Simulation summary

Ag₂HgSiS₃Te (space group No. 8), under biaxial strain of +2% in the (010) plane; PBEsol; energy relative to the unstrained structure: 5.191 meV per atom; average in-plane stress (σxx + σyy)/2 (tensile > 0): 1.792 GPa
ordered Sr₂Zn₀.₅Cd₀.₅Pb₂OS₆ (space group No. 81); r²SCAN; effective mass of electrons: 0.21 m₀
ordered PtS₀.₂Se₀.₈Te (space group No. 156), under biaxial strain of +1% in the (0001) plane; r2SCAN+D3(BJ); length of lattice vector a: 3.927 Å; c: 24.98 Å; crystallographic density Dx: 9.762 g/cm^3; average distance from each atom to its closest neighbor: 2.607 Å; minimum first-shell coordination distance d_min of Se: 2.557 Å; distance from Se to its farthest first-shell neighbor: 2.591 Å
In₃PAsSb (space group No. 6); r²SCAN; length of lattice vector a: 7.595 Å; b: 4.371 Å; c: 10.72 Å; crystallographic density Dx: 5.338 g/cm^3; average distance from each atom to its closest neighbor: 2.629 Å; lattice parameter β (conventional cell): 90.06 deg